## C2H3N in P21/c, at 6 GPa
HSE06+D3(BJ) results
calculated band gap: 7.43 eV

## IrIn$_2$ in Fddd, (001) plane strained biaxially by +3%
hybrid DFT (HSE06) results
calculated band gap: 0.00 eV

## WRuCu in I4mm, (110) plane strained biaxially by -1%
rMS-RPBEl results
calculated band gap: 0.00 eV

## RuBi2 in Pnnm
hybrid DFT (HSE06) results
remark: doubtful
calculated minimum direct energy gap: 0.625 eV